First-principles data

r2SCAN run on Mo2SbSe2 (P21/m, #11) finished: plasma frequency = 2.47 eV, rms Fermi velocity = 3.27 ×10⁵ m/s, resistivity times mean free path = 28.7 ×10⁻¹⁶ Ω m², lowest plasma frequency = 1.18 eV, highest plasma frequency = 3.52 eV, resistivity times mean free path along best axis = 15.2 ×10⁻¹⁶ Ω m²
r2SCAN run on SrNbO3 (Pnma) finished: wavelength (dip in reflectance) = 500 nm, reflectance (dip in reflectance) = 0.0 %